First-principles data

intermetallic Cs₂K₂ZnBi₂ (R-3m)
functional: r2SCAN shifted to the HSE06 gap + SOC
refractive index at 589 nm (across c): 2.77
refractive index at 589 nm (along c): 3.79

ClN₃Nd₆S₄ (Pnma)
functional: r²SCAN
field gradient Vzz (Cl): 3.62 ×10²¹ V/m²
field gradient's asymmetry (Cl): 0.85
quadrupole coupling size (Cl): 7.14 MHz
highest NQR line (Cl): 3.98 MHz

Rb3Sr2SbO6 (C2/m)
functional: HSE
calculated least direct gap: 3.86 eV
calculated band gap with spin-orbit coupling: 3.86 eV
calculated least direct gap with spin-orbit coupling: 3.86 eV

barium yttrium copper sulfide BaYCuS₃ (Cmcm)
functional: r²SCAN
mean Bader charge (Ba): 1.49 e
mean Bader charge (Y): 2.01 e
mean Bader charge (Cu): 0.40 e
mean Bader charge (S): -1.30 e